Task: estimate the DFT (r2SCAN) result for LaMg8 [I4/mmm].
Answer: ε2^inter(3 eV) 8.6 and ε2^inter(5 eV) 1.3

Q: What does DFT (r2SCAN) give for Al8 Cr1 [I4/mmm]?
A: The V/N is 15.6 Å³/atom.